Crystal; Symmetry; Functional; Remark; Result
rhombohedral SnS₂; R3̄m; r²SCAN+rVV10 shifted to the HSE06 gap; -; "calculated onset energy in excess of the band gap Eg 0.44 eV; direct absorption onset at α = 10 μm⁻¹ 3.14 eV; direct contribution to the absorption coefficient at 589 nm 0.00 per μm; theoretical maximum power conversion efficiency of a 0.5 μm thick solar cell from direct absorption 7.4 %"
orthorhombic Cs₂Cd₃Te₄; Ibam; r²SCAN+rVV10 shifted to the HSE06 gap; -; "calculated onset energy in excess of the band gap Eg 0.11 eV; direct absorption onset at α = 10 μm⁻¹ 3.31 eV; direct contribution to the absorption coefficient at 589 nm 0.00 per μm; theoretical maximum power conversion efficiency of a 0.5 μm thick solar cell from direct absorption 10.6 %"
tetragonal Cs₂HgSeBr₆; I4/mmm; r²SCAN+rVV10 shifted to the HSE06 gap; -; "calculated onset energy in excess of the band gap Eg 0.08 eV; direct absorption onset at α = 10 μm⁻¹ 1.99 eV; theoretical maximum power conversion efficiency of a 0.5 μm thick solar cell from direct absorption 23.0 %"
tetragonal BeCdSn₂As₄; I4̄; r²SCAN+rVV10 shifted to the HSE06 gap; -; "calculated onset energy in excess of the band gap Eg 0.09 eV; direct absorption onset at α = 10 μm⁻¹ 1.92 eV; direct contribution to the absorption coefficient at 589 nm 21 per μm; theoretical maximum power conversion efficiency of a 0.5 μm thick solar cell from direct absorption 24.9 %"
rhombohedral Dy₂GeAt₂; R3̄m; r²SCAN+rVV10 shifted to the HSE06 gap; 4f levels left out; "calculated onset energy in excess of the band gap Eg 0.47 eV; direct absorption onset at α = 10 μm⁻¹ 0.99 eV; direct contribution to the absorption coefficient at 589 nm 34 per μm; theoretical maximum power conversion efficiency of a 0.5 μm thick solar cell from direct absorption 9.8 %"
Ag2CrO4; I-42m; r²SCAN shifted to the HSE06 gap; -; "calculated onset energy in excess of the band gap Eg 0.01 eV; direct absorption onset at α = 10 μm⁻¹ 2.54 eV; direct contribution to the absorption coefficient at 589 nm 0.00 per μm; theoretical maximum power conversion efficiency of a 0.5 μm thick solar cell from direct absorption 19.5 %"
triclinic SeF; P1; r²SCAN+rVV10 shifted to the HSE06 gap; -; "calculated onset energy in excess of the band gap Eg 0.25 eV; direct absorption onset at α = 10 μm⁻¹ 2.83 eV; direct contribution to the absorption coefficient at 589 nm 0.00 per μm; theoretical maximum power conversion efficiency of a 0.5 μm thick solar cell from direct absorption 9.7 %"
KPaI6; C2/m; r²SCAN+rVV10 shifted to the HSE06 gap; -; "calculated onset energy in excess of the band gap Eg 0.23 eV; direct absorption onset at α = 10 μm⁻¹ 2.85 eV; direct contribution to the absorption coefficient at 589 nm 0.00 per μm; theoretical maximum power conversion efficiency of a 0.5 μm thick solar cell from direct absorption 8.6 %"
trigonal Mg₅Te₄S; P3m1; r²SCAN+rVV10 shifted to the HSE06 gap; -; "calculated onset energy in excess of the band gap Eg 0.66 eV; direct absorption onset at α = 10 μm⁻¹ 4.42 eV; direct contribution to the absorption coefficient at 589 nm 0.00 per μm; theoretical maximum power conversion efficiency of a 0.5 μm thick solar cell from direct absorption 3.9 %"
MgCoO(PO4); P-1; r²SCAN+U shifted to the HSE06 gap; -; "calculated onset energy in excess of the band gap Eg 0.04 eV; direct absorption onset at α = 10 μm⁻¹ 3.11 eV; direct contribution to the absorption coefficient at 589 nm 0.00 per μm; theoretical maximum power conversion efficiency of a 0.5 μm thick solar cell from direct absorption 4.3 %"
monoclinic Sr₅InSe₆; C2/m; r²SCAN+rVV10 shifted to the HSE06 gap; -; "calculated onset energy in excess of the band gap Eg 0.06 eV; direct absorption onset at α = 10 μm⁻¹ 0.69 eV; direct contribution to the absorption coefficient at 589 nm 4.0 per μm; theoretical maximum power conversion efficiency of a 0.5 μm thick solar cell from direct absorption 7.0 %"
Ca3Bi2Te6; R-3m; r²SCAN shifted to the HSE06 gap + SOC; -; "calculated onset energy in excess of the band gap Eg 0.00 eV; direct absorption onset at α = 10 μm⁻¹ 1.13 eV; direct contribution to the absorption coefficient at 589 nm 31 per μm; theoretical maximum power conversion efficiency of a 0.5 μm thick solar cell from direct absorption 6.3 %"
rhombohedral Na₄SmTm₃Te₈; R3̄m; r²SCAN+rVV10 shifted to the HSE06 gap; 4f levels left out; "calculated onset energy in excess of the band gap Eg 1.06 eV; direct absorption onset at α = 10 μm⁻¹ 2.95 eV; direct contribution to the absorption coefficient at 589 nm 0.15 per μm; theoretical maximum power conversion efficiency of a 0.5 μm thick solar cell from direct absorption 8.1 %"
triclinic MnSnO(PO₄); P1̄; r²SCAN+U shifted to the HSE06 gap; -; "calculated onset energy in excess of the band gap Eg 0.35 eV; direct absorption onset at α = 10 μm⁻¹ 3.52 eV; direct contribution to the absorption coefficient at 589 nm 0.00 per μm; theoretical maximum power conversion efficiency of a 0.5 μm thick solar cell from direct absorption 9.7 %"
monoclinic Tl₂Ag₂NpS₄; C2/m; r²SCAN shifted to the HSE06 gap; -; "calculated onset energy in excess of the band gap Eg 0.38 eV; direct absorption onset at α = 10 μm⁻¹ 2.44 eV; direct contribution to the absorption coefficient at 589 nm 2.2 per μm; theoretical maximum power conversion efficiency of a 0.5 μm thick solar cell from direct absorption 16.5 %"
FrVP2S7; C2; r²SCAN+rVV10 shifted to the HSE06 gap; -; "calculated onset energy in excess of the band gap Eg 0.05 eV; direct absorption onset at α = 10 μm⁻¹ 3.56 eV; direct contribution to the absorption coefficient at 589 nm 0.00 per μm; theoretical maximum power conversion efficiency of a 0.5 μm thick solar cell from direct absorption 6.6 %"
monoclinic Sr₃Ce₂HfN₆; C2/m; r²SCAN shifted to the HSE06 gap; -; "calculated onset energy in excess of the band gap Eg 0.02 eV; direct absorption onset at α = 10 μm⁻¹ 2.21 eV; direct contribution to the absorption coefficient at 589 nm 5.9 per μm; theoretical maximum power conversion efficiency of a 0.5 μm thick solar cell from direct absorption 24.6 %"
monoclinic Mo₃S₇Cl₄; P2₁/c; r²SCAN+rVV10 shifted to the HSE06 gap; -; "calculated onset energy in excess of the band gap Eg 0.23 eV; direct absorption onset at α = 10 μm⁻¹ 3.40 eV; direct contribution to the absorption coefficient at 589 nm 0.00 per μm; theoretical maximum power conversion efficiency of a 0.5 μm thick solar cell from direct absorption 5.8 %"
monoclinic K₂YBiTe₄; P2/m; r²SCAN shifted to the HSE06 gap + SOC; -; "calculated onset energy in excess of the band gap Eg 0.06 eV; direct absorption onset at α = 10 μm⁻¹ 1.91 eV; direct contribution to the absorption coefficient at 589 nm 18 per μm; theoretical maximum power conversion efficiency of a 0.5 μm thick solar cell from direct absorption 29.4 %"
monoclinic Ca₃Ce₂ZrN₆; C2/m; r²SCAN shifted to the HSE06 gap; -; "calculated onset energy in excess of the band gap Eg 0.00 eV; direct absorption onset at α = 10 μm⁻¹ 2.47 eV; direct contribution to the absorption coefficient at 589 nm 0.00 per μm; theoretical maximum power conversion efficiency of a 0.5 μm thick solar cell from direct absorption 18.2 %"
orthorhombic Zr₂Br₃Cl; Pmn2₁; r²SCAN+rVV10 shifted to the HSE06 gap; -; "calculated onset energy in excess of the band gap Eg 0.18 eV; direct absorption onset at α = 10 μm⁻¹ 1.40 eV; direct contribution to the absorption coefficient at 589 nm 17 per μm; theoretical maximum power conversion efficiency of a 0.5 μm thick solar cell from direct absorption 28.0 %"
tetragonal Ba₂CrMoO₆; I4/mmm; r²SCAN+U shifted to the HSE06 gap; -; "calculated onset energy in excess of the band gap Eg 1.63 eV; direct absorption onset at α = 10 μm⁻¹ 2.88 eV; direct contribution to the absorption coefficient at 589 nm 0.10 per μm; theoretical maximum power conversion efficiency of a 0.5 μm thick solar cell from direct absorption 3.3 %"
monoclinic K₂AcPuSe₄; P2/m; r²SCAN+rVV10 shifted to the HSE06 gap; -; "calculated onset energy in excess of the band gap Eg 0.56 eV; direct absorption onset at α = 10 μm⁻¹ 3.78 eV; direct contribution to the absorption coefficient at 589 nm 0.00 per μm; theoretical maximum power conversion efficiency of a 0.5 μm thick solar cell from direct absorption 7.4 %"
monoclinic Na₂HgZrSe₄; P2/m; r²SCAN+rVV10 shifted to the HSE06 gap; -; "calculated onset energy in excess of the band gap Eg 0.23 eV; direct absorption onset at α = 10 μm⁻¹ 1.93 eV; direct contribution to the absorption coefficient at 589 nm 22 per μm; theoretical maximum power conversion efficiency of a 0.5 μm thick solar cell from direct absorption 17.5 %"
tetragonal BaBe₂As₂; I4/mmm; r²SCAN shifted to the HSE06 gap; -; "calculated onset energy in excess of the band gap Eg 0.13 eV; direct absorption onset at α = 10 μm⁻¹ 2.69 eV; direct contribution to the absorption coefficient at 589 nm 3.8 per μm; theoretical maximum power conversion efficiency of a 0.5 μm thick solar cell from direct absorption 19.9 %"
monoclinic NaAg₂CeCl₈; P2/m; r²SCAN+rVV10 shifted to the HSE06 gap; -; "calculated onset energy in excess of the band gap Eg 0.16 eV; direct absorption onset at α = 10 μm⁻¹ 0.47 eV; direct contribution to the absorption coefficient at 589 nm 22 per μm; theoretical maximum power conversion efficiency of a 0.5 μm thick solar cell from direct absorption 4.4 %"
CuGa2AsSe2; Cmc21; r²SCAN shifted to the HSE06 gap; -; "calculated onset energy in excess of the band gap Eg 0.06 eV; direct absorption onset at α = 10 μm⁻¹ 1.81 eV; direct contribution to the absorption coefficient at 589 nm 19 per μm; theoretical maximum power conversion efficiency of a 0.5 μm thick solar cell from direct absorption 26.7 %"
rhombohedral Bi₂S₃; R3̄m; r²SCAN shifted to the HSE06 gap + SOC; -; "calculated onset energy in excess of the band gap Eg 0.16 eV; direct absorption onset at α = 10 μm⁻¹ 1.68 eV; direct contribution to the absorption coefficient at 589 nm 25 per μm; theoretical maximum power conversion efficiency of a 0.5 μm thick solar cell from direct absorption 19.1 %"
monoclinic PbMnO₃; C2/c; r²SCAN+U shifted to the HSE06 gap; -; "calculated onset energy in excess of the band gap Eg 0.11 eV; direct absorption onset at α = 10 μm⁻¹ 2.60 eV; direct contribution to the absorption coefficient at 589 nm 0.00 per μm; theoretical maximum power conversion efficiency of a 0.5 μm thick solar cell from direct absorption 16.1 %"
monoclinic Ba₄Fe₂WMoO₁₂; C2; r²SCAN+U shifted to the HSE06 gap; -; "calculated onset energy in excess of the band gap Eg 0.19 eV; direct absorption onset at α = 10 μm⁻¹ 1.92 eV; direct contribution to the absorption coefficient at 589 nm 15 per μm; theoretical maximum power conversion efficiency of a 0.5 μm thick solar cell from direct absorption 18.6 %"
tetragonal In₂MoO₆; P4₂/mnm; r²SCAN shifted to the HSE06 gap; -; "calculated onset energy in excess of the band gap Eg 0.69 eV; direct absorption onset at α = 10 μm⁻¹ 3.48 eV; direct contribution to the absorption coefficient at 589 nm 0.00 per μm; theoretical maximum power conversion efficiency of a 0.5 μm thick solar cell from direct absorption 3.9 %"
monoclinic Ba₃GeSe₄; Pm; r²SCAN+rVV10 shifted to the HSE06 gap; -; "calculated onset energy in excess of the band gap Eg 0.03 eV; direct absorption onset at α = 10 μm⁻¹ 1.99 eV; theoretical maximum power conversion efficiency of a 0.5 μm thick solar cell from direct absorption 29.8 %"